compound; space group; theory; shear modulus [GPa]; Young's modulus [GPa]
YMgSn; P6₃/mmc; DFT-r2SCAN; 37; 91
Ce4AuN4Br3; P4mm; DFT-r2SCAN; 29; 71
LiCaN; P63/mmc; DFT-r2SCAN; 63; 152
lithium magnesium germanate; I4̄m2; DFT-r2SCAN; 103; 246
tetragonal lithium indium oxide; -; DFT-PBE; 50; 126
MgZr₃; Pm3̄m; DFT-r2SCAN; 42; 107
Ti₄TaN₅; P6̄m2; DFT-r2SCAN; 207; 506
CsLiHg₂Br₆; I4/mcm; r²SCAN+rVV10; 3; 8
V₃SiC; Cmcm; DFT-r2SCAN; 125; 317
La9Ni2Sb3As6; P-3m1; DFT-r2SCAN; 39; 100
Eu₄N₃Cl; R3̄m; DFT-r2SCAN; 42; 108
CaAg₂; P6/mmm; DFT-r2SCAN; 18; 47